{"compound": "BiAuRb2Cs3Sb", "space_group": "R3m, rhombohedral", "method": "DFT-LDA", "hole mass (harmonic mean over directions) [m_e]": 0.762}
{"compound": "AgSc6Te2", "space_group": "P-62m, hexagonal", "system": "(10-10)-oriented surface, 20.2 Å thick", "method": "HSE", "remark": "doubtful: it includes the strain energy of another functional's geometry", "surface energy [J/m2]": 0.9}
{"compound": "YFePdSi2", "space_group": "I-4m2", "system": "(100) surface, 11.8 Å film", "method": "GGA-PBEsol", "net moment [μB/atom]": 0.1}
{"compound": "Ti2HfGeO8", "space_group": "Immm, orthorhombic", "system": "(0 0 1)-oriented surface, 9.8 Å thick", "method": "r2SCAN+D3(BJ)-ATM", "surface energy [J/m2]": 1.1}
{"compound": "Zn5Mg3S8", "space_group": "P3m1, trigonal", "system": "N-on-S substitution (site 5 of 8), 1 out of 24", "method": "r2SCAN+D3(BJ)", "remark": "doubtful: the moment doesn't fit the electron count, so bands are partly filled on this k-mesh", "net spin moment of the cell [μB]": 0.502, "largest spin moment on one atom [μB]": 0.286}
{"compound": "SnSi3O8", "space_group": "C2", "method": "r²SCAN", "lattice constant a [Å]": 7.162, "lattice constant b [Å]": 7.109, "lattice constant c [Å]": 7.161}
{"compound": "NbTa2HfC4", "space_group": "Pmm2, orthorhombic", "system": "neutral Nb vacancy, 32-atom simulation cell, with respect to the elemental phases", "method": "r2SCAN+SOC", "remark": "doubtful: it includes the strain energy of another functional's geometry", "defect formation energy [eV]": 4.7}
{"compound": "RuS", "space_group": "P4/nmm, tetragonal", "method": "vdW-DF2", "volume [Å³/atom]": 21}
{"compound": "matlockite-type GdOCl", "system": "(1 0 0)-oriented surface, 9.7 Å thick", "method": "HSE03", "net moment [μB/atom]": 2.3}
{"compound": "Ru3Zr3Ge2Si", "space_group": "P-62m, hexagonal", "method": "HSE", "energy of formation [eV/atom]": -1.0}
{"compound": "Al2GaInO6", "space_group": "C2/c, monoclinic", "system": "(0 0 1)-oriented surface, 7.8 Å thick", "method": "WC", "electron affinity [eV]": 5.4}
{"compound": "TaMnGe", "space_group": "P-62m", "system": "(10-10) surface, 16.7 Å film", "method": "GGA-PBEsol", "work function [eV]": 4.3}
{"compound": "VNbO5", "space_group": "P4/nmm, tetragonal", "system": "(1 0 0)-oriented surface, 16.9 Å thick", "method": "GGA-PBEsol", "surface energy [J/m2]": 0.7}
{"compound": "Pd2SbTe3", "space_group": "P-3, trigonal", "system": "Bi-on-Sb substitution, 1 out of 6", "method": "HSE12", "density of states within about 0.4 eV of the Fermi level [states/eV per atom]": 0.346}
{"compound": "PdRaO3", "space_group": "P6_3mc, hexagonal", "system": "neutral Ra vacancy, 30-atom simulation cell, with respect to the elemental phases", "method": "GGA-PBEsol", "defect formation energy [eV]": 7.9}
{"compound": "AlGa2P3", "space_group": "Cc, monoclinic", "system": "(0 1 0)-oriented surface, 5.8 Å thick", "method": "GGA-PBEsol", "surface energy [J/m2]": 1.0}
{"compound": "GaIn3Te4", "space_group": "Cmmm, orthorhombic", "system": "neutral In vacancy (site 1 of 2), 32-site supercell", "method": "r2SCAN+SOC", "density of states within about 0.4 eV of the Fermi level [states/eV per atom]": 0.368}
{"compound": "Cd2MgS2Se", "space_group": "Imm2, orthorhombic", "system": "(1 0 0)-oriented surface, 10.4 Å thick", "method": "DFT-LDA", "remark": "doubtful: it includes the strain energy of another functional's geometry", "surface energy [J/m2]": 0.5}
{"compound": "Pt2Ti2GeSi", "space_group": "R3m, rhombohedral", "method": "GGA-PBEsol", "bulk modulus [GPa]": 173}
{"compound": "AlNiPdRh", "space_group": "F-43m, cubic", "method": "SevenNet-l3i5 (machine-learned potential)", "bulk modulus [GPa]": 200}
{"compound": "Ni12Co5Fe", "space_group": "Cmmm, orthorhombic", "method": "HSE12", "density of states within about 0.4 eV of the Fermi level [states/eV per atom]": 0.268, "spin polarisation near the Fermi level [%]": -21.66, "largest spin moment on one atom [μB]": 3.423}
{"compound": "BaI4", "space_group": "P-1, triclinic", "method": "r²SCAN", "volume [Å³/atom]": 48}
{"compound": "SnGe3", "space_group": "Imm2, orthorhombic", "system": "(1 1 0)-oriented surface, 11.9 Å slab, dangling bonds saturated with H", "method": "r2SCAN+SOC", "electron affinity [eV]": 3.8}
{"compound": "CaSO4", "space_group": "I4_1/a, tetragonal", "system": "neutral native O interstitial, 24-atom simulation cell, with respect to the elemental phases", "method": "r2SCAN+D3(BJ)", "defect formation energy [eV]": 2.5}